Computed values

| Formula | Symmetry | Functional | Electron λ_mfp (300 K, r2SCAN) [nm] |
|---|---|---|---|
| Zr2Si | I4/mcm | phonons alone in r2SCAN, at 300 K | 9.9 |